Calculated properties

According to DFT-HSE06, NaLi<sub>2</sub>NbO<sub>4</sub> in Pc has a calculated least direct gap of 6.59 eV and a density of 3.17 g/cm³.
According to DFT-r2SCAN, Li<sub>2</sub>Mn<sub>4</sub>CdP<sub>4</sub> in P-4m2 has a calculated least direct gap of 1.25 eV.